Simulation summary

[HSE] Zr3Fe2Rh (P4/mmm), (101) surface plane, t_film = 12.0 Å: work function Φ = 3.6 eV